Formula & Symmetry & System & experiment & Functional & Remark & Result \\
\hline
Al2Cu & Cmmm & - & - & PBEsol & - & N(E) within ~0.2 eV of E_F 0.352 states/eV per atom \\
Pt2VSe6 & - & nanosheet & - & r2SCAN & - & N(E) within ~0.2 eV of E_F 0.325 states/eV per atom; spin polarization near the Fermi level 62.80 %; maximum local spin moment 1.367 μ_B \\
Ga2NP & P3m1 & - & - & PBEsol & - & N(E) within ~0.2 eV of E_F 0.088 states/eV per atom \\
PtLiF6 & R-3 & - & - & PBE & - & N(E) within ~0.2 eV of E_F 0.966 states/eV per atom \\
TaTiO4 & Cmmm & - & - & PBE & - & N(E) within ~0.2 eV of E_F 0.518 states/eV per atom; spin polarization near the Fermi level 59.32 %; maximum local spin moment 0.403 μ_B \\
Mo2W2TiHf & Imm2 & - & - & r2SCAN & - & N(E) within ~0.2 eV of E_F 0.450 states/eV per atom \\
AlNi2As & Pmc21 & +2% (100) biaxial strain & - & PBEsol & - & N(E) within ~0.2 eV of E_F 0.372 states/eV per atom; energy difference ΔE with respect to the unstrained lattice 4.934 meV per atom; average in-plane stress (σ_xx + σ_yy)/2 (tensile > 0) 2.985 GPa \\
TlSe & F-43m & - & - & PBE & - & N(E) within ~0.2 eV of E_F 0.681 states/eV per atom; avg. Fermi velocity v_F 4.218 10⁵ m/s; energy per atom referenced to the I4/mcm structure 92.20 meV per atom \\
InSe & Fm-3m & at the lattice parameters of InTe & - & PBEsol & - & N(E) within ~0.2 eV of E_F 0.600 states/eV per atom; C12 27.14 GPa \\
Zn2RuTa & Fm-3m & - & - & WC & - & N(E) within ~0.2 eV of E_F 0.433 states/eV per atom; avg. Fermi velocity v_F 4.929 10⁵ m/s \\
Cu2PF & R-3m & - & - & PW91 & - & N(E) within ~0.2 eV of E_F 0.319 states/eV per atom; avg. Fermi velocity v_F 5.809 10⁵ m/s \\
Pt7Li & Fm-3m & on the lattice of Pt7Cu & - & PBE & - & N(E) within ~0.2 eV of E_F 1.167 states/eV per atom \\
TaP & P-6m2 & - & - & RPBE & - & N(E) within ~0.2 eV of E_F 0.150 states/eV per atom; avg. Fermi velocity v_F 4.141 10⁵ m/s \\
ZrBaTe6 & Amm2 & +0.75% (001) biaxial strain & - & PBE+D3(BJ) & doubtful & N(E) within ~0.2 eV of E_F 0.377 states/eV per atom \\
Heusler GaMnCo2 & - & at p = 4 GPa & GaMnCo2 (L21, Fm-3m) at ambient pressure: ordered moment = 3 μB (for Mn) & PBE & - & N(E) within ~0.2 eV of E_F 0.559 states/eV per atom; avg. Fermi velocity v_F 2.064 10⁵ m/s; spin polarization near the Fermi level 72.09 %; maximum local spin moment 2.621 μ_B \\
CuO & P42/mmc & - & - & TPSS & - & N(E) within ~0.2 eV of E_F 0.542 states/eV per atom; avg. Fermi velocity v_F 3.074 10⁵ m/s \\
β-brass (CuZn) & Pm-3m & -2.4% biaxial strain in the (110) plane & - & PBEsol & - & N(E) within ~0.2 eV of E_F 0.240 states/eV per atom; avg. Fermi velocity v_F 13.11 10⁵ m/s; energy difference ΔE with respect to the unstrained lattice 12.02 meV per atom; average in-plane stress (σ_xx + σ_yy)/2 (tensile > 0) -7.132 GPa \\
InCu & P4/mmm & - & - & WC & - & N(E) within ~0.2 eV of E_F 0.357 states/eV per atom \\
WGeSi & Cmmm & +1.2% (001) biaxial strain & - & PBEsol & - & N(E) within ~0.2 eV of E_F 0.220 states/eV per atom \\
Ni3CoSi4 & R3 & - & - & optB88-vdW & - & N(E) within ~0.2 eV of E_F 0.278 states/eV per atom \\
GeSi4C5 & R3m & at 1.5 GPa & - & GFN1-xTB (tight binding) & doubtful: it relaxed to a cell whose proportions differ from the given one's by over 8% & N(E) within ~0.2 eV of E_F 0.266 states/eV per atom \\
GaLiSSe & P3m1 & -2% (0001) biaxial strain & - & PBE+D3(BJ) & - & N(E) within ~0.2 eV of E_F 0.211 states/eV per atom; energy difference ΔE with respect to the unstrained lattice 4.506 meV per atom; average in-plane stress (σ_xx + σ_yy)/2 (tensile > 0) -1.599 GPa \\
CaLa & P4/mmm & - & - & r2SCAN & - & N(E) within ~0.2 eV of E_F 1.506 states/eV per atom; avg. Fermi velocity v_F 3.064 10⁵ m/s \\
C15 Al2Sc & - & at p = 2.5 GPa & - & r2SCAN & - & N(E) within ~0.2 eV of E_F 0.555 states/eV per atom \\
Ti4MoN5 & R-3m & +3% uniaxial strain along [0001] & - & PBE & - & N(E) within ~0.2 eV of E_F 0.434 states/eV per atom \\
NbTiS4 & P-3m1 & on the lattice of NbSnS4 & - & LDA & - & N(E) within ~0.2 eV of E_F 0.471 states/eV per atom \\
CuS & P42/mmc & - & - & PBEsol & - & N(E) within ~0.2 eV of E_F 0.380 states/eV per atom; avg. Fermi velocity v_F 6.411 10⁵ m/s \\
Sr2NbSnO6 & I4/m & - & - & LDA & - & N(E) within ~0.2 eV of E_F 0.185 states/eV per atom \\
Mg4VN4 & P-43m & - & - & optB88-vdW & - & N(E) within ~0.2 eV of E_F 0.318 states/eV per atom; spin polarization near the Fermi level 99.96 %; maximum local spin moment 0.996 μ_B \\
InNiCo & P3m1 & - & - & LAK & - & N(E) within ~0.2 eV of E_F 0.503 states/eV per atom; spin polarization near the Fermi level -36.90 %; maximum local spin moment 1.616 μ_B \\
NiPd2PtSi4 & P4mm & -3.6% (001) biaxial strain & - & PW91 & doubtful: the k-mesh, or the interpolation on it, may be too coarse & N(E) within ~0.2 eV of E_F 0.285 states/eV per atom \\
CrHfCSi & R3m & - & - & WC & - & N(E) within ~0.2 eV of E_F 0.602 states/eV per atom; avg. Fermi velocity v_F 2.338 10⁵ m/s \\